Formula; Symmetry; Theory; Result; lab value
monoclinic MgInSi; P2₁/m, No. 11; r2SCAN; "permittivity at 633 nm (ε1) 3.1; permittivity at 633 nm (ε2) 21"; -
10H-SiC; P3m1; r2SCAN; "hole mass (in the ab plane) 1.2 m_e; hole mass (along c) 2.4 m_e"; SiC (4H, P63mc): hole mass 0.66 m_e (in the basal plane, 298 K), hole mass 1.75 m_e (along c, 298 K)
orthorhombic TaNb₂MoCo₂; Fmm2, No. 42; r2SCAN; "shear modulus 84.1 GPa; Young's modulus 225 GPa; Poisson ratio 0.34; density 10.7 g/cm³; hydrostatic bulk modulus 233 GPa; universal anisotropy index 0.27"; -
RhCu2; P-3m1; r2SCAN; net moment 0.00 μB/atom; -